LiAlS2 (P3m1); DFT-PBEsol (remark: doubtful); directional harmonic mean hole mass ⟨1/m_h*⟩⁻¹: 0.929 mₑ
CdZnBr4 (P2/m); GLLB-SC (remark: doubtful); directional harmonic mean hole mass ⟨1/m_h*⟩⁻¹: 1.250 mₑ
YSc2In3N6 (Cm), biaxially strained by +2.4% in the (001) plane, cell otherwise fixed; DFT-PBE (remark: doubtful); directional harmonic mean hole mass ⟨1/m_h*⟩⁻¹: 0.840 mₑ
ScGaO3 (P63/mmc); DFT-PBE; directional harmonic mean hole mass ⟨1/m_h*⟩⁻¹: 1.111 mₑ
Cd2Al3GaS8 (C2), (010)-plane biaxial strain: +3%; DFT-PBEsol (remark: doubtful); directional harmonic mean hole mass ⟨1/m_h*⟩⁻¹: 1.057 mₑ
InGa3P4 (R3m); RPBE; directional harmonic mean hole mass ⟨1/m_h*⟩⁻¹: 0.224 mₑ
wurtzite zinc(II) oxide, ε_[1-100] = -2%, uniaxial; r2SCAN+D3(BJ)-ATM; directional harmonic mean hole mass ⟨1/m_h*⟩⁻¹: 0.581 mₑ; ΔE vs. the undeformed cell: 1.738 meV per atom; tension-positive uniaxial stress: -2.290 GPa [measured: unstrained ZnO (P63mc): hole mass = 0.59 m_e (overall value)]
KLaTi2O6 (P4/mmm), +2.4% shear deformation between [100] and [001]; DFT (LDA) (remark: doubtful); directional harmonic mean hole mass ⟨1/m_h*⟩⁻¹: 1.296 mₑ
LaYO3 (P3m1), +1.5% biaxial strain in the (10-10) plane; DFT-PBE (remark: doubtful); directional harmonic mean hole mass ⟨1/m_h*⟩⁻¹: 1.194 mₑ
Hf2ZrGeO8 (Cmmm); DFT (r2SCAN); directional harmonic mean hole mass ⟨1/m_h*⟩⁻¹: 2.022 mₑ
Y3Sc2InN6 (Cm), -0.75% biaxial strain in the (010) plane; DFT (LDA); directional harmonic mean hole mass ⟨1/m_h*⟩⁻¹: 0.551 mₑ
SiO2 (Pna21), +3% biaxial strain in the (001) plane, other dimensions held; vdW-DF2; directional harmonic mean hole mass ⟨1/m_h*⟩⁻¹: 2.598 mₑ; ΔE vs. the undeformed cell: 5.694 meV per atom; avg. in-plane stress (+ = tension): 2.072 GPa
SnGeSi2O8 (P3), at p = 6 GPa; DFT-PBE (remark: doubtful); directional harmonic mean hole mass ⟨1/m_h*⟩⁻¹: 1.318 mₑ
BaSnCl4 (R-3m); WC (remark: doubtful); directional harmonic mean hole mass ⟨1/m_h*⟩⁻¹: 2.181 mₑ
MgCdGaAl3O8 (R3m); DFT-PBE; directional harmonic mean hole mass ⟨1/m_h*⟩⁻¹: 1.191 mₑ
cubic potassium hexachlorotellurate(IV) (Fm-3m), at p = 2 GPa; DFT-PBE; directional harmonic mean hole mass ⟨1/m_h*⟩⁻¹: 1.646 mₑ